Computed values

a chemisorbed atomic O layer on the Cu(111) surface (oxygen coverage 9.9 nm⁻²) was studied in RPBE on rescaled rev-vdW-DF2 geometries (remark: the same calculation in rev-vdW-DF2 missed its lab check on pure metals; the layer reconstructs the surface, and other reconstructions may be lower; metastable, as a structure with a displaced host atom lies over 1 eV lower), where its layer adsorption energy per O atom, referenced to H$_2$O(g) minus H$_2$(g), exothermic negative equals 1.56 eV.
Within r2SCAN+rVV10 on rescaled rev-vdW-DF2 geometries, a chemisorbed atomic O layer on the Pt(111) surface (oxygen coverage 14.8 nm⁻²) (remark: the same calculation in rev-vdW-DF2 missed its lab check on pure metals; metastable, as a structure with a displaced host atom lies over 1 eV lower) is found to have a layer adsorption energy per O atom, referenced to H$_2$O(g) minus H$_2$(g), exothermic negative of 2.13 eV.